Calculated properties

formula, space group, functional, volume-specific absorption cross-section σ_abs/V of a small sphere in H₂O (400–700 nm) [μm²/μm³], volume-specific absorption cross-section σ_abs/V of a small sphere in H₂O (700–1350 nm) [μm²/μm³]
Sc2MoIr5B2, "P4/mbm, no. 127", DFT-r2SCAN, 9.3, 3.8
La3Y, Cmmm, DFT-r2SCAN, 15, 3.5
SmCoSi2, "Cmcm, no. 63", DFT-r2SCAN, 16, 8.2
Fe2Rh5Pd, I4/mmm, DFT-r2SCAN, 8.2, 2.5
Ba3PdP4, Immm, r2SCAN+rVV10, 12, 3.9
LaRu2GeC, "Cmcm, no. 63", DFT-r2SCAN, 14, 6.3
Hf3Mo3AsP2, P-62m, DFT-r2SCAN, 7.8, 3.4
Mg5TiRh6, "Cmmm, no. 65", DFT-r2SCAN, 16, 7.0
La2Ir12P7, "P-6, no. 174", DFT-r2SCAN, 11, 4.3
LaPt2Si, "Cmcm, no. 63", DFT-r2SCAN, 18, 8.8
CaW2Si2C, P4/mmm, DFT-r2SCAN, 14, 4.7
Au2InAlSe4, "I-4, no. 82", r2SCAN+rVV10, 8.5, 2.1